Simulation summary

TiPtAl [P63/mmc], neutral Pt vacancy, 36-atom cell, from the pure elements; PET-OMat-S (machine-learned potential); formation energy 3.08 eV
U3Ru2NiAl3 [P31m], neutral interstitial H (H_i), 27-atom cell, from the pure elements; DFT-LDA; formation energy -0.36 eV